First-principles data

* orthorhombic Cd₃Te₂S (space group Imm2), carriers: holes: PBEsol, with the gap widened to HSE06's electronic permittivity with the gap widened to HSE06's 6.8, static permittivity with the gap widened to HSE06's 10.6
* tetragonal AgHg₂AlS₄ (space group I4̄2m): PBEsol, with the gap widened to HSE06's electronic permittivity with the gap widened to HSE06's 6.5, static permittivity with the gap widened to HSE06's 14.3
* tetragonal zinc aluminum telluride (ZnAl₂Te₄) (space group I4̄), carriers: holes: PBEsol, with the gap widened to HSE06's electronic permittivity with the gap widened to HSE06's 7.1, static permittivity with the gap widened to HSE06's 9.6
* pyroxene-type BiGaO₃: PBEsol, with the gap widened to HSE06's electronic permittivity with the gap widened to HSE06's 4.7, static permittivity with the gap widened to HSE06's 23.9
* Ag2InAlSe4 (space group I-4): PBEsol, with the gap widened to HSE06's electronic permittivity with the gap widened to HSE06's 6.8, static permittivity with the gap widened to HSE06's 9.6
* Cs2AgAlCl6 (space group Fm-3m), carriers: both: PBEsol, with the gap widened to HSE06's electronic permittivity with the gap widened to HSE06's 3.1, static permittivity with the gap widened to HSE06's 11.5
* monoclinic Mg₂Sn₂As₃P (space group C2): PBEsol, with the gap widened to HSE06's electronic permittivity with the gap widened to HSE06's 9.2, static permittivity with the gap widened to HSE06's 11.7
* monoclinic RuSbS (space group P2₁/c): PBEsol, with the gap widened to HSE06's electronic permittivity with the gap widened to HSE06's 16.5, static permittivity with the gap widened to HSE06's 26.4
* chalcopyrite MgSnAs2 (space group I-42d): PBEsol, with the gap widened to HSE06's electronic permittivity with the gap widened to HSE06's 9.5, static permittivity with the gap widened to HSE06's 11.9
* MgAgAs-type ScAuSn: PBEsol, with the gap widened to HSE06's electronic permittivity with the gap widened to HSE06's 19.2, static permittivity with the gap widened to HSE06's 20.8
* tetragonal MgBeSn₂P₄ (space group I4̄): PBEsol, with the gap widened to HSE06's electronic permittivity with the gap widened to HSE06's 9.0, static permittivity with the gap widened to HSE06's 11.4
* chalcopyrite ZnGeP2 (space group I-42d): PBEsol, with the gap widened to HSE06's electronic permittivity with the gap widened to HSE06's 10.3, static permittivity with the gap widened to HSE06's 12.0